r²SCAN run on amorphous InGaZnO4 (cooled at 3 K/ps), In atom (neighbours O at 2.05, 2.09, 2.18, 2.24 and 2.25 Å; nearest metal In at 3.13 Å; 2.4 Å from the defect) at an O vacancy (charge +1; the missing O was bonded to 2 In and 1 Ga; nearest metals Ga at 1.7 Å, In at 1.9 Å, In at 2.4 Å, Zn at 3.2 Å and Zn at 3.3 Å) (remark: not checked against measurements; a learned potential made the glass; this method's Ga and In couplings were 30 to 70% too small in two measured radicals; the isotropic part lacks core polarization; this form is never the stable one in HSE06) finished: ¹¹⁵In hyperfine tensor average (Axx + Ayy + Azz)/3 = -20.8 MHz, principal value of A(¹¹⁵In) with the smallest magnitude = -18.9 MHz, principal value of A(¹¹⁵In) with the second-largest magnitude = -21.3 MHz, largest-magnitude principal value of the ¹¹⁵In hyperfine tensor = -22.0 MHz
r2SCAN+rVV10 run on otherwise clean Ge(001)-2×1, reaction PH2* → PH* + H* (decomposition of an adsorbed fragment; the group's H moves to a surface Ge atom that is two bonds from its site, and its P atom bonds to a surface Ge atom that is two bonds from its site) at the two atoms of one dimer (Ge-PH2 and Ge-H), 2.56 nm² cell (remark: not checked against measurements; a bare dimer is flat rather than buckled in some state) finished: reaction energy (ΔE_rxn) = 0.43 eV, reaction energy to the product at the most stable site found = 0.00 eV
r2SCAN ΔSCF on r2SCAN+rVV10 geometries run on a-HfO2 (6.7 OH/nm²), Cl atom (bonded to Zr, and to Hf of the surface; Cl-Zr 2.57 Å, Cl-surface Hf 2.62 Å) of intact adsorbed ZrCl4, at a coverage of 0.84/nm² (remark: not checked against measurements; one small patch, and a learned potential made the glass; a bond of the surface opens) finished: Cl 2p3/2 CLS vs. Zr-bonded Cl in gas-phase ZrCl4 = -2.63 eV, Cl 2p3/2 BE shift, initial-state part (reference: Cl bonded to Zr in gas-phase ZrCl4) = -1.47 eV, final-state contribution to the Cl 2p3/2 core-level shift relative to Cl bonded to Zr in gas-phase ZrCl4 = -1.16 eV
HSE06-D3(BJ)//r2SCAN+rVV10 run on F-covered α-cristobalite SiO2(101), 4.9 F per nm², reaction Si* + F* + Hdmae(g) → Si(dmae)* + HF(g) (dmae = 2-dimethylaminoethoxide) at a top Si atom (originally bonded to 3 O and 1 F), lateral cell area of 1.63 nm² (remark: not checked against measurements) finished: ΔE_rxn for the ligand-uptake step = -0.06 eV
r²SCAN run on a-InGaZnO (In:Ga:Zn = 1:1:4), In atom (bonded to 5 O; 3.69 Å from the defect) at interstitial H (charge -1; as H on metal; nearest metals Zn at 1.6 Å, Zn at 2.0 Å, Zn at 2.5 Å, Zn at 2.7 Å and Zn at 3.1 Å) (remark: not checked against measurements; a learned potential made the glass; usually not the lowest form at this charge; without the cell's charged background, about 0.2 eV higher per unit of positive charge; with the core hole its sign may differ) finished: initial-state chemical shift of the In 1s binding energy from its mean in the defect-free film = -0.23 eV, In 1s binding energy shift without final-state effects, relative to the same atom in the absence of the defect = -0.28 eV
rev-vdW-DF2//r2SCAN+rVV10 run on Cl/InP(110) with 10.9 Cl atoms nm⁻² adsorbed on the originally clean surface, removal of one surface atom as InCl3(g), lateral cell area of 1.47 nm² (remark: not checked against measurements; a rebuilt layer, which a real surface needn't reach; an upper bound) finished: ΔE_rem (minimum over sites found, any ligands supplied by the surface) = 1.98 eV
r²SCAN run on Si (Fd-3m), cleavage through a sheet of interstitial Li in the (111) plane, 1.95 Li per nm² or 1 per 4 primitive cells of the plane, neutral cell, cut between atomic planes 2.36 Å apart finished: largest site magnetic moment with the two halves pulled rigidly apart by 1.4 Å = 0.06 μ_B, largest site magnetic moment with the two halves pulled rigidly apart by 2.2 Å = 0.24 μ_B, max. atomic magnetic moment (rigid cleavage, fully separated) = 0.26 μ_B
transition-state theory on HSE06-D3(BJ)//r2SCAN+rVV10 (no better than guessing on published processes) run on (2×1)-reconstructed Si(100) with each dimer atom capped by a single H compared with amorphous SiO2 bearing 4.1 OH/nm², initial uptake of methylsilane with no inhibitor, at 10 Pa precursor (remark: r2SCAN+rVV10 missed its lab check on sticking probabilities; first steps on ideal surfaces, not a film's selectivity; one patch of a glass that a learned potential made; the slab has a lower form; this approach missed its lab check on selectivity) finished: log10 of the ratio of the uptake rate on H-terminated Si to that on SiO2 at 400 °C = -5.1, log10 of the ratio of the uptake rate on H-terminated Si to that on SiO2 at 500 °C = -4.2, log10 of the ratio of the uptake rate on H-terminated Si to that on SiO2 at 600 °C = -4.2
r²SCAN run on O_N defect in a TiN(111)/orthorhombic Hf0.5Zr0.5O2/TiN(111) capacitor, electrode site coordinated to 6 Ti, 3.5 Å in from interface 1, density per area 6.3×10¹³ cm⁻² (remark: one site in one model; not checked against measurements) finished: defect formation energy for electrons exchanged with the electrode Fermi level, with respect to O2 and N2 molecules = -1.79 eV
ωB97M-V//ωB97X-D3(BJ) run on the gas-phase protolysis SiH2I2 + HCl → SiH2ClI + HI (remark: this method missed its lab check on activation energies) finished: Δ‡H at 298 K (singlet PES, referenced to separated reactants) = 140.7 kJ/mol
r²SCAN run on a-InGaZnO (In:Ga:Zn = 1:3:6), Zn atom (bonded to 4 O; 3.78 Å from the defect) at interstitial H (charge +1; as a hydroxyl; nearest metals Ga at 2.4 Å, Zn at 2.4 Å, Zn at 2.6 Å, Ga at 3.2 Å and Zn at 3.4 Å) (remark: such values missed their lab check; a learned potential made the glass) finished: ⁶⁷Zn quadrupolar coupling constant C_Q = 22.6 MHz, EFG asymmetry parameter η = 0.59
PBEsol + Landauer transport run on H at the Σ11 [1-10] symmetric tilt grain boundary with (113) boundary plane in fcc Al, interstitial solute, areal density 1.08 nm⁻² (remark: the same calculation in r2SCAN missed its lab check on pure metals' clean boundaries; may not be converged) finished: solute contribution to the specific grain boundary resistance = 0.011 fΩ m², specific resistance = 0.301 fΩ m², electron reflection coefficient R (mean) = 31.3 %, area-normalized Landauer conductance = 1.041 ×10¹⁵ S/m²